Within r2SCAN+U, CrFeO$_8$P$_2$ (#11) is found to have a bulk modulus of 76 GPa.

The (210) surface of Sc2AlSi2 (P4/mbm) was studied in r2SCAN+rVV10, where its work function equals 4.4 eV.

BCuSeTe (#9) was studied in Boltzmann equation in the hybrid HSE06, where its share of the lattice thermal conductivity that is tunnelling between modes at 300 K by the Boltzmann equation in HSE06 equals 1.62 %, its ratio of the best direction's lattice thermal conductivity to the worst's at 300 K by the Boltzmann equation in HSE06 equals 1.11, its lattice thermal conductivity in its worst direction at 300 K by the Boltzmann equation in HSE06 equals 6.86 W/(m K), its mean width of the phonons, as a share of their frequency, at 300 K by the Boltzmann equation in HSE06 equals 1.34 % and its mean lattice thermal conductivity in HSE06 at 300 K equals 7.14 W/(m K).

K2Te (Fm-3m) was studied in r2SCAN+rVV10, where its lowest optical vibration at Γ equals 112 cm⁻¹, its highest vibration at Γ, with the longitudinal shift equals 144 cm⁻¹ and its polar coupling factor 1/ε∞ − 1/ε0 equals 0.1237.